Calculated properties

Mn2Al3Ga3 (Cmm2) by LDA (remark: doubtful: it includes the strain energy of another functional's geometry) => total-energy difference E − E(ordered C222) 5.238 meV/atom
Mg2CdHg2Te5 (C2221) by HSE06 => total-energy difference E − E(ordered C222) -0.003 meV/atom
Zn3STe2 (P1) by GGA-PBEsol => total-energy difference E − E(ordered C222) -6.096 meV/atom